Simulation summary

- cubic NbCo4Pt [F-43m]: PET-OMat-S (machine-learned potential) longitudinal sound speed in the polycrystalline material 5.203 km s⁻¹, polycrystalline transverse sound velocity 2.783 km s⁻¹, Debye temperature from elastic constants 397.9 K
- TiVO4 [Pmn21], on the lattice of VWO4: r²SCAN longitudinal sound speed in the polycrystalline material 6.538 km s⁻¹, polycrystalline transverse sound velocity 3.851 km s⁻¹, Debye temperature from elastic constants 563.5 K
- cubic Ta3Zn [Pm-3n], in the unit cell of Ta3Au: PET-MAD-S 1.6 (machine-learned potential) longitudinal sound speed in the polycrystalline material 3.761 km s⁻¹, polycrystalline transverse sound velocity 1.934 km s⁻¹, Debye temperature from elastic constants 247.5 K
- cubic Ba6SnO8 [Fm-3m]: HSE longitudinal sound speed in the polycrystalline material 4.786 km s⁻¹, polycrystalline transverse sound velocity 2.606 km s⁻¹, Debye temperature from elastic constants 315.2 K